First-principles data

We ran DFT-PBEsol on Cd2Zn3O5 (I-4m2) (remark: without LO-TO splitting) and found that its highest phonon wavenumber at q = 0 (without LO–TO splitting) is 508 1/cm.
We ran r²SCAN+D3(BJ) on CaMg2NAs (P4/mmm, No. 123) and found that its enthalpy of formation is -1.04 eV/atom.
We ran B1WC on Ga2AlN2P (Imm2) and found that its calculated Eg is 1.10 eV.
We ran DFT-r2SCAN on TaW4 (R-3m, No. 166) and found that its enthalpy of formation is -0.08 eV/atom.
When hcp aluminum (P6_3/mmc, No. 194) (+3.6% shear deformation between [1-100] and [0001]) is calculated with DFT (LDA) (remark: without LO-TO splitting), the highest phonon wavenumber at q = 0 (without LO–TO splitting) is 321 1/cm.
When Cs2KInBrCl3 (Pm, No. 6) is calculated with DFT-PBEsol, the atomic volume is 36.7 Å^3/atom.
When Na2LaBiS4 (P2/m, No. 10) (+1% strain applied along the [100] axis) is calculated with DFT-PBEsol, the atomic volume is 24.3 Å^3/atom.
When Al4PN2Sb (P-4m2, No. 115) is calculated with MACE-MPA-0 (machine-learned potential), the Voigt–Reuss–Hill shear modulus is 42.29 GPa, the E_Hill is 113.1 GPa, the c11 is 158.0 GPa, the c12 is 90.81 GPa, the c13 is 95.91 GPa and the c33 is 161.7 GPa.